DFT results

r²SCAN+rVV10 predicts that HfO₂ (polar orthorhombic Pca2₁) doped with Ba on 3.12% of the cation sublattice and charge-balanced by vacancies on 1.56% of O sites ((001) film at -3% biaxial strain, one quasi-random Hf31BaO63 cell, uniform polarization reversal with oxygen crossing the cation planes, through Pbcm) has a volume per cation site (TS) of 32.13 Å^3 and a computed Eg (at the transition state) of 4.1 eV.

r²SCAN+rVV10 predicts that Mg-substituted wurtzite ZnO (16.7% cation-site substitution) ((0001) film at +3% biaxial strain, one quasi-random Zn40Mg8O48 cell, lowest unconstrained path found for polarization reversal in 48 formula units) has a volume per cation site (TS) of 23.89 Å^3, a c/a (TS) of 1.496 and a computed Eg (at the transition state) of 1.7 eV.

r²SCAN+rVV10 gives cation–anion codoped Pca2₁ HfO₂ (Al on 3.12% of cation sites, F on 1.56% of anion sites) (stress-free, one quasi-random Hf31AlO63F cell, uniform polarization reversal with oxygen crossing the cation planes, through Pbcm) a volume per cation site (TS) of 32.17 Å^3 and a computed Eg (at the transition state) of 4.9 eV.

r²SCAN+rVV10 predicts that charge-compensated Tb-doped tetragonal HfO₂ (P42/nmc) with Tb on 12.5% of cation sites and vacancies on 3.12% of O sites (stress-free, one quasi-random Hf28Tb4O62 cell) (remark: the tetragonal cell is distorted, and is tetragonal only on average) has a V per cation of 33.53 Å^3.

r²SCAN+rVV10 gives La-substituted wurtzite Al₀.₇₅Sc₀.₂₅N (16.7% cation-site substitution) ((0001) film at +2% biaxial strain, one quasi-random Al28Sc12La8N48 cell) a V per cation of 25.96 Å^3, a c/a lattice parameter ratio of 1.484, a ⟨u⟩ of 0.4028 and a half the trace of the in-plane stress tensor (tensile positive) of 4.2 GPa.

r²SCAN+rVV10 gives Hf₀.₅Zr₀.₅O₂ (polar orthorhombic Pca2₁) doped with Sr on 3.12% of the cation sublattice and charge-balanced by vacancies on 1.56% of O sites ((001) film at +2% biaxial strain, one quasi-random Zr16Hf15SrO63 cell) a V per cation of 34.73 Å^3, an avg. polar displacement of anions vs. ideal fluorite lattice sites of 0.257 angstrom and a half the trace of the in-plane stress tensor (tensile positive) of 8.0 GPa.

r²SCAN+rVV10 predicts that Hf₀.₅Zr₀.₅O₂ (polar orthorhombic Pca2₁) doped with Er on 18.8% of the cation sublattice and charge-balanced by vacancies on 4.69% of O sites (stress-free, one quasi-random Hf13Zr13Er6O61 cell) (remark: the polar phase is strongly distorted; a more distorted form of the stress-free polar phase is lower) has a V per cation of 34.30 Å^3 and an avg. polar displacement of anions vs. ideal fluorite lattice sites of 0.204 angstrom.

r²SCAN+rVV10 gives wurtzite GaN with Sc on 8.33% of the cation sites ((0001) film at -1% biaxial strain, one quasi-random Ga44Sc4N48 cell, lowest unconstrained path found for polarization reversal in 48 formula units) a volume per cation site (TS) of 23.20 Å^3, a c/a (TS) of 1.677 and a computed Eg (at the transition state) of 2.5 eV.

r²SCAN+rVV10 gives tetragonal (P42/nmc) ZrO2 with Al on 6.25% of the cation sites and V on 6.25% of the cation sites (stress-free, one quasi-random Zr28Al2V2O64 cell) (remark: the tetragonal cell is distorted, and is tetragonal only on average) a V per cation of 33.52 Å^3.

r²SCAN+rVV10 gives Hf₀.₅Zr₀.₅O₂ (polar orthorhombic Pca2₁) doped with Y on 12.5% of the cation sublattice and charge-balanced by vacancies on 3.12% of O sites ((111) film at 0% biaxial strain, one quasi-random Hf14Zr14Y4O62 cell) a V per cation of 34.26 Å^3, an avg. polar displacement of anions vs. ideal fluorite lattice sites of 0.233 angstrom and a half the trace of the in-plane stress tensor (tensile positive) of 0.5 GPa.

r²SCAN+rVV10 predicts that the polar Pca2₁ phase of ZrO₂ with 3.12 cat.% Zn and 3.12 cat.% W (stress-free, one quasi-random Zr30ZnWO64 cell) has a V per cation of 33.77 Å^3 and an avg. polar displacement of anions vs. ideal fluorite lattice sites of 0.280 angstrom.

r²SCAN+rVV10 predicts that charge-compensated La-doped tetragonal ZrO₂ (P42/nmc) with La on 6.25% of cation sites and vacancies on 1.56% of O sites (stress-free, one quasi-random Zr30La2O63 cell) has a V per cation of 34.23 Å^3.

r²SCAN+rVV10 gives In-substituted wurtzite AlN (16.7% cation-site substitution) ((0001) film at +1% biaxial strain, one quasi-random Al40In8N48 cell) a V per cation of 22.53 Å^3, a c/a lattice parameter ratio of 1.583, a ⟨u⟩ of 0.3835 and a half the trace of the in-plane stress tensor (tensile positive) of 4.2 GPa.

r²SCAN+rVV10 predicts that ZrO₂ (polar orthorhombic Pca2₁) doped with Sc on 6.25% of the cation sublattice and charge-balanced by vacancies on 1.56% of O sites ((001) film at +1% biaxial strain, one quasi-random Zr30Sc2O63 cell) has a V per cation of 34.37 Å^3, an avg. polar displacement of anions vs. ideal fluorite lattice sites of 0.262 angstrom and a half the trace of the in-plane stress tensor (tensile positive) of 4.2 GPa.

r²SCAN+rVV10 gives charge-compensated Ca-doped tetragonal ZrO₂ (P42/nmc) with Ca on 3.12% of cation sites and vacancies on 1.56% of O sites (clamped to the polar phase's (111) plane at +1% biaxial strain, in its own lowest orientation, one quasi-random Zr31CaO63 cell) a V per cation of 34.07 Å^3 and a half the trace of the in-plane stress tensor (tensile positive) of 2.9 GPa.

r²SCAN+rVV10 predicts that Hf₀.₅Zr₀.₅O₂ (polar orthorhombic Pca2₁) doped with Be on 3.12% of the cation sublattice and charge-balanced by vacancies on 1.56% of O sites (stress-free, one quasi-random Zr16Hf15BeO63 cell, uniform polarization reversal through the tetragonal structure) has a volume per cation site (TS) of 33.57 Å^3 and a computed Eg (at the transition state) of 4.2 eV.